DFT results

When La<sub>4</sub>S<sub>2</sub>Br<sub>3</sub> (space group No. 164) is calculated with r²SCAN+rVV10, the unscreened intraband plasma energy is 3.13 eV, the minimum Drude plasma frequency over polarization directions is 0.16 eV, the lowest volume plasmon energy E<sub>p</sub> is 11.23 eV, the −Re(ε)/Im(ε) at a wavelength of 633 nm is 1.4, the solar energy absorption of an opaque layer is 47 % and the luminous transmittance of a 10 nm thick film is 74 %. When Au<sub>3</sub>Se<sub>5</sub> (space group No. 1) is calculated with r²SCAN+rVV10, the electron occupation of the 5d subshell per gold atom is 9.4, the occupied Au 5d band centre relative to E<sub>F</sub> is -4.48 eV, the electron occupation of the 4p subshell per selenium atom is 4.3 and the occupied Se 4p band centre relative to E<sub>F</sub> is -3.50 eV. We ran r²SCAN+rVV10 on Tl<sub>2</sub>ThTe<sub>3</sub> (space group No. 12) and found that its average electron effective mass is 1.90 m_e. When W<sub>2</sub>Ru<sub>5</sub>AlB<sub>2</sub> (space group No. 127) is calculated with r2SCAN, the absorptive part of the interband relative permittivity at 3 eV is 23 and the absorptive part of the interband relative permittivity at 5 eV is 16. We ran r²SCAN+rVV10 shifted to the HSE06 gap on C<sub>10</sub>H<sub>8</sub>CdN<sub>2</sub>O<sub>4</sub>S (space group No. 113) and found that its ordinary index n<sub>o</sub> at 589 nm (E ⊥ c) is 1.70 and its RI at 589 nm (along c) is 1.96. When MgMnO<sub>2</sub> (space group No. 11) is calculated with r²SCAN+U, the elastic tensor component C<sub>11</sub> is 310 GPa, the elastic tensor component C<sub>12</sub> is 84.5 GPa, the elastic tensor component C<sub>13</sub> is 92.1 GPa, the elastic tensor component C<sub>22</sub> is 288 GPa, the elastic tensor component C<sub>23</sub> is 100 GPa and the elastic tensor component C<sub>33</sub> is 304 GPa. We ran r2SCAN on ScMoN<sub>2</sub> (space group No. 166) and found that its L* is 74, its a* (CIELAB colour) is 6, its CIELAB yellow-blue coordinate b* is 2 and its C* is 7. We ran r2SCAN on LaPt<sub>3</sub>Ga<sub>2</sub> (space group No. 191) and found that its L* is 79, its a* (CIELAB colour) is -4, its CIELAB yellow-blue coordinate b* is 8 and its C* is 9.